Calculated properties

formula, space group, case, functional, remark, result
beta-silicon nitride, -, "V_N-B_Si, q = +2, N site (3 × Si, 1.73 Å)", r²SCAN, such values missed their lab check, "nitrogen 1s initial-state chemical shift in binding energy, referenced to the perfect lattice and averaged over the 2 atoms in the lower-valued of 2 distinct sets lying 1.9 Å from the centre of the defect 0.94 eV; N 1s BE shift vs. defect-free bulk in the initial-state approximation (single atom 1.9 Å from the defect centre, higher-valued of 2 environments at this distance) 1.14 eV; nitrogen 1s initial-state chemical shift in binding energy, referenced to the perfect lattice and averaged over the 2 atoms in the lower-valued of 2 distinct sets lying 3.0 Å from the centre of the defect 1.16 eV; N 1s BE shift vs. defect-free bulk in the initial-state approximation (single atom 3.0 Å from the defect centre, higher-valued of 2 environments at this distance) 1.76 eV; initial-state N 1s core-level binding-energy shift relative to the perfect crystal, averaged over 2 atoms 3.3 Å from the defect center 1.55 eV; initial-state N 1s core-level binding-energy shift relative to the perfect crystal, averaged over 2 atoms 3.8 Å from the defect center 1.56 eV"
wurtzite gallium(III) nitride, "P6_3mc, #186", "Mo_Ga, q = +3", r²SCAN, such values missed their lab check, "nitrogen 1s initial-state chemical shift in binding energy, referenced to the perfect lattice and averaged over the 3 atoms in the lower-valued of 2 distinct sets lying 1.9 Å from the centre of the defect 2.28 eV; N 1s BE shift vs. defect-free bulk in the initial-state approximation (single atom 1.9 Å from the defect centre, higher-valued of 2 environments at this distance) 2.38 eV; N 1s XPS binding energy shift from the pristine host (initial-state approximation, one atom 3.2 Å away from the defect center) 1.26 eV"